Simulation summary

SiBrI adsorbed on the silicon-terminated (021) face of the C49 polymorph of TiSi2 (a axis shortest, b axis longest) by rev-vdW-DF2 -> shortest adsorbate-surface Si-Si bond length 2.35 Å, shortest Si–Ti bond length between adsorbate and surface 2.50 Å, shortest I–Si bond length between adsorbate and surface 2.66 Å, shortest I–Ti bond length between adsorbate and surface 2.99 Å, intramolecular Br–Si bond length of the adsorbed species 2.25 Å, intramolecular Si–I bond length of the adsorbed species 2.94 Å
bare Mo(110), C atom (bonded to 3 H and Pt) of intact adsorbed Pt(MeCp)Me3, coverage 0.89 per nm² by PBEsol ΔSCF on r²SCAN+rVV10 geometries (remark: not checked against measurements; partly dissociated, with a bond stretched by over 18%) -> C 1s XPS chemical shift vs. C bonded to 3 H and Pt in gas-phase (MeCp)PtMe3 (adsorbate-free surface work function added) -1.18 eV